DFT results

With the study of doping limits (r2SCAN, against HSE06's band edges), we obtain for In2P4SnZn (I-42m, tetragonal) an EC − EF at the n-type doping limit of 0.192 eV and a VBM-referenced Fermi energy at the hole-doping limit of 0.38 eV. With DFT-r2SCAN, we obtain for a dilute Si solute in Zr2TaC3 (I4/mmm) an E_sol(Si_C) of 1.70 eV, an E_sol(Si_C) at the solubility limit of 2.63 eV and a relaxation volume of Si on the C site of 11.3 Å3. Calculations on Fe5Ga (Cmmm, orthorhombic) (double counting: fixed, kelvin: 600) with r2SCAN+DMFT at 600 K with a fixed double counting yield a magnetic-ion contribution to the states at the poorer edge of the DMFT gap (0 if there is no gap or a wide band sets it) of 0.00 %. Calculations on the (100) surface of Mn5O8 (C2/m) (on: cation) with r2SCAN+U yield a H2O adsorption energy at a metal or metalloid cation site of -0.96 eV, a NH3 adsorption energy at a metal or metalloid cation site of -1.10 eV and a ΔΔE_ads(H2O − NH3) at a metal/metalloid ion site of 0.13 eV.